DFT results

perovskite SrTiO3, (001) film clamped to the lattice of BaSnO3, space group Ima2, pseudocubic axes a ≤ b by PBEsol (remark: not checked against measurements) -> a-axis lattice constant 4.122 Å, b lattice parameter 4.122 Å, unit cell parameter c 3.731 Å, formula unit volume Vfu 63.39 Å³, mean bridging-anion bond angle between neighbouring octahedra 162.7 deg
InGaZnO4 (amorphous, 6.9 surface OH per nm²), C atom (bonded to 3 H and N; one of 8 alike) of intact adsorbed Zr(NMe2)4, coverage = 0.86/nm2 by r2SCAN ΔSCF on r2SCAN+rVV10 geometries (remark: its lab check passed, but had no case like this; one small patch, and a learned potential made the glass; the surface is metastable, as it has a lower form; at best metastable, as a reacted form is lower) -> C 1s core-electron binding energy (CEBE) from the adsorbate-free substrate's vacuum level on a scale anchored to one measured line 290.55 eV
amorphous Ga-Zn oxide (Ga:Zn = 1:5), O atom (bonded to 1 Ga and 3 Zn; 3.89 Å from the defect) at interstitial H (charge -1; as a hydroxyl; nearest metals Zn at 2.2 Å, Ga at 2.3 Å, Zn at 2.5 Å, Zn at 2.6 Å and Zn at 2.7 Å) by r2SCAN (remark: such values missed their lab check; a learned potential made the glass; metals trap two of the electrons, and in HSE06 such forms are almost never as stable as charge +1; includes a lasting rearrangement of the glass) -> ¹⁷O C_Q 3.77 MHz, ηQ 0.78
Al3Ta (space group I4/mmm), randomly placed Ta vacancies, D022 structure, 6.2 per 100 lattice sites, or 25% of the Ta sites by LDA on PBEsol geometries -> N(EF) 0.27 states/(eV atom)
Si4O5N2/Si(001), Si dangling bond (backed by three Si, a centre of the Pb family) with added H near the interface, z = 0.9 Å into Si, with z = 0 at interface 1 by r2SCAN (remark: one site in one model; a lower structure may be missing; the same calculation in HSE06 missed its lab check) -> binding energy Eb referenced to an isolated H atom, positive for a bound state, with the defect charge unchanged at 0 3.20 eV, energy gained on binding a free hydrogen atom when the Fermi level lies at the valence band maximum of silicon 3.20 eV, BE relative to gas-phase atomic H (EF = (EC + EV)/2 of Si, positive = favorable binding) 3.20 eV, binding energy Eb with respect to a free H atom (EF at the Si CBM, Eb > 0 if bound) 3.20 eV
elementary step BBB* + * → B2* + B* on θ-CuAl2(001) with Al termination by optB88-vdW//rev-vdW-DF2 (remark: the same calculation in rev-vdW-DF2 missed its lab check; the saddle has no imaginary mode on a rigid slab) -> barrier height from the adsorbed reactant to the transition state 0.69 eV
amorphous In-Ga-Zn-O (In:Ga:Zn = 1:3:6), Zn atom (bonded to 4 O at 1.89 to 2.03 Å) (the lower in coupling of 2 such), undefected host, quenched structure no. 3 by r2SCAN with semicore states (remark: such values missed their lab check; a learned potential made the glass) -> zinc-67 quadrupolar coupling C_Q -22.9 MHz
thermal ALD cycle MoI4 → purge → Si2Cl6 → purge → H2 → purge for MoSi2 on Si-terminated MoSi2(112) of the tetragonal phase, doses: 10 Pa for 2 s then 100 Pa for 10 s then 100 Pa for 10 s, with 5 s purges by a mean-field microkinetic model on r2SCAN+rVV10//rev-vdW-DF2 (worse than guessing on published processes) (remark: this model missed its lab check; growth from the precursor alone may be false; unlimited, CVD-like growth from an endless supply of gas, off the film's composition, with solid MoI2 favoured) -> net GPC (Mo, 400 °C) 3.5 atoms/nm², net GPC (Si, 400 °C) 0.00 atoms/nm²
hydroxylated (-111) surface of monoclinic ZrO2, with 4.5 bridging OH groups per nm², bis(ethylcyclopentadienyl)ruthenium adsorbed on a full inhibitor layer of butanal (bound by butanal + H* → C4H9O*; 3.0 per nm²), simulation cell cross-section 1.33 nm² by transition-state theory on optB88-vdW//r2SCAN+rVV10 (remark: not checked against measurements; with estimated vibrations) -> Arrhenius activation energy of molecular desorption at 250 °C 0.77 eV, log10 of the molecular desorption rate constant in s⁻¹ at 150 °C 9.0, log10 of the molecular desorption rate constant in s⁻¹ at 250 °C 10.8, log10 of the molecular desorption rate constant in s⁻¹ at 350 °C 12.0
the gas-phase ion-pair formation e⁻ + ZrFCl2 → ZrCl2⁺ + F⁻ + e⁻ by r2SCAN-D4//ωB97X-D3(BJ) (remark: not checked against measurements) -> reaction threshold energy from thermochemistry at 0 K 10.74 eV
the gas-phase dissociation SnMe2Cl2⁻ → SnMe2Cl + Cl⁻ by ωB97M-V//ωB97X-D3(BJ) (remark: not checked against measurements) -> energy of dissociation at 0 K 1.61 eV
freestanding (001)-oriented monoclinic Hf0.5Zr0.5O2 (P21/c) thin film with a thickness of 3 cation layers, Hf and Zr alternating from plane to plane, clean and uncapped by r2SCAN on r2SCAN+rVV10 geometries (remark: not checked against measurements) -> relative energy of the parent bulk polymorph, referenced to bulk monoclinic P21/c 0.3 meV per cation
the gas-phase dissociation SCl2⁺ → SCl⁺ + Cl by ωB97M-V//ωB97X-D3(BJ) (remark: not checked against measurements) -> energy of dissociation at 0 K 2.78 eV
a single Cu adatom on bare α-Al2O3(0001) by rev-vdW-DF2 (remark: the same calculation in r2SCAN+rVV10 missed its lab check on barriers) -> lowest hopping diffusion barrier 0.202 eV
HP-LaPdSn, DFT-r2SCAN optimised crystal structure by LAK -> average Fermi velocity 4.12 ×10⁵ m/s
ZnO (P63mc) at a doping level of 2.6×10²¹ cm⁻³ (6.25% substitution of Zn by Hf), neutral dopants in a periodic supercell, undoped r2SCAN lattice parameters, without SOC by r2SCAN (remark: the same calculation in HSE06 missed its lab check) -> calculated bandgap shift upon doping, measured between the host-like band edges -0.204 eV
RuAl (space group Pm-3m), free-standing 0.75 nm thick (100) film, 5 atomic layers, both faces Al-terminated, with 5.6 O atoms/nm² adsorbed in an ordered layer on the top face, 300 K, current along [011] by r2SCAN (remark: not checked against measurements) -> ballistic conductance per unit width G/W 5.36 G₀/nm, ballistic conductance per unit area 0.557 ×10¹⁵ S/m², conductance per unit cross section relative to bulk in the ballistic limit 0.409, σ/σ_bulk (same constant τ) 0.345, G_bal/G_bal,clean along the same crystal direction 1.17
hydrolytic Si–N scission by the acid H3O⁺(aq) in a Si(NH2)2(OH)-NHSiH3 cluster representing silicon nitride, with 3 extra explicit water molecules and 1 M etchant, via an associative route by ωB97M-V/SMD//B3LYP-D4 (remark: this method missed its lab check) -> ΔE(IM3, adduct) relative to separated reactants -118.5 kJ/mol, electronic energy of the fourth transition state relative to the separated reactants (2 H transfers) -84.0 kJ/mol, E_rel of intermediate 4 (adduct, electronic energy, zero at isolated reactants) -167.6 kJ/mol, electronic energy of the fifth saddle point (breaking of the silicon–nitrogen bond) measured from the separated-reactant limit -142.8 kJ/mol, electronic energy ΔE of the product complex referenced to the free reactants -188.4 kJ/mol
gaseous SiMe3(Me-amd), name: (N,N'-dimethylacetamidinato)trimethylsilane by ωB97M-V without VV10//ωB97X-D3(BJ) (remark: not checked against measurements) -> electronic contribution to the mean static polarizability 19.3 Å³
oxygen interstitial close to the amorphous Al2O3/amorphous InGa3Zn2O8 interface, 2.9 Å from interface 2 in a-Al2O3, bonded to 4 Al for q = +2 and to 3 Al for q = -2 by TASK (remark: one site in one model; the glass itself may hold the carrier; the same calculation in HSE06 missed its lab check) -> (0/-2) charge transition level above the VBM of amorphous InGa3Zn2O8 0.98 eV
adsorbate-free Si(001)-(2×1) with one Sb atom immediately below the reaction site, reaction PH3(g) → PH2* + H* (dissociative adsorption) at the two atoms of one dimer (bare Si and bare Si), periodic surface cell, 2.36 nm² by transition-state theory on RPBE//r2SCAN+rVV10 (remark: r2SCAN+rVV10 missed its lab check on barriers) -> lg(r/s⁻¹) per free surface site, gas → TS, 1 Torr, 400 °C 1.5, lg(r/s⁻¹) per free surface site, gas → TS, 1 Torr, 600 °C 1.7, lg(r/s⁻¹) per free surface site, gas → TS, 1 Torr, 800 °C 1.8, lg(r/s⁻¹) per free surface site, gas → TS, 1 Torr, 1000 °C 2.0, log10[k(400 °C)/s⁻¹], starting from the adsorbed state 7.7, log10[k(600 °C)/s⁻¹], starting from the adsorbed state 8.8
MoN (space group Pnma), copper diffusing by the vacancy mechanism, substituting for Mo, with an Mo vacancy partner, cell setting b < c < a by optB86b-vdW on r2SCAN geometries (remark: not checked against measurements; the perfect host can distort, which makes this less sure; a structure wasn't relaxed in its final electronic state) -> binding energy of the solute–vacancy pair (positive values mean binding) 0.23 eV
Rh (space group Fm-3m), Pd solute substituting for Rh at the edge dislocation with Burgers vector 1/2⟨110⟩, dislocation with b = 1/2⟨110⟩ lying along ⟨112⟩ in the (111) slip plane, defect–image distance 9.3 Å along the line by PBEsol (remark: the same calculation in r2SCAN missed its lab check in other metals) -> defect–dislocation binding energy, positive for attraction 0.23 eV
diamond cubic Si (space group Fd-3m), substitutional oxygen, neutral charge state, relaxed off-site O, interstitial-vacancy-like configuration by r2SCAN -> O displacement from the ideal lattice site 1.08 Å